PET-MAD-S 1.6 (machine-learned potential) run on Mg2Cd3S4Se [Imm2] finished: lowest zone-center optical phonon frequency (negative if imaginary) = 40.91 cm-1
PET-OMAD-S (machine-learned potential) run on In6P5As [P-4m2] finished: ΔEf = -0.20 eV per atom
vdW-DF2 run on SrPt3Si2 [P6/mmm] finished: calculated band-gap energy = 0.00 eV
HSE06 run on SnGe [F-43m], +1.5% biaxial strain in the (001) plane finished: atomic volume = 29.3 Å^3/atom
HSE06 run on Ti3RhAl3Sn2 intermetallic [P-62m] (remark: doubtful: it includes the strain energy of another functional's geometry) finished: ΔEf = -0.43 eV per atom
r2SCAN run on yttrium nickel silicide (YNi4Si) [Cmmm], on the lattice of YNi4Al finished: ⟨dNN⟩ = 2.475 Å, avg. NN distance at the Si site (8 neighbors) = 2.411 Å
evGW@r2SCAN run on LaSeCl [F-43m] finished: extinction coefficient at 589 nm = 0.000
PBEsol+D3 run on CsKNa2Se2 [P4mm] (remark: doubtful: it includes the strain energy of another functional's geometry) finished: ΔEf = -1.25 eV per atom
PBEsol run on cesium cadmium thallium chloride (CsCdTlCl6) [P312], +1.5% biaxial strain in the (0001) plane, other dimensions held finished: lowest zone-center optical phonon frequency (negative if imaginary) = 40.11 cm-1, average ε∞ = 2.946, polarization-averaged long-wavelength refractive index = 1.716
PBEsol run on NbW2Ir3 intermetallic [P4/mmm] finished: calculated band-gap energy = 0.00 eV
PBEsol run on Sn2Nb2O7 [C2/m] finished: lowest zone-center optical phonon frequency (negative if imaginary) = 36.60 cm-1
PBEsol run on BaSrPdO2Se [I4/mmm] finished: atomic volume = 19.5 Å^3/atom
r2SCAN run on rubidium lithium gallium sulfide (RbLiGa2S4) [I-4], +1% biaxial strain in the (100) plane (remark: without LO-TO splitting) finished: ω_max(Γ) = 365 cm-1
LDA run on RbLiWO4 [I-4], on the lattice of CsLiWO4 finished: calculated band-gap energy = 4.33 eV
SOGGA run on Mg2ScSn intermetallic [P4/mmm] finished: θD from the mean sound velocity = 395.9 K
LDA run on NbIrIn intermetallic [P-62m] (remark: doubtful: it includes the strain energy of another functional's geometry) finished: ΔEf = -0.30 eV per atom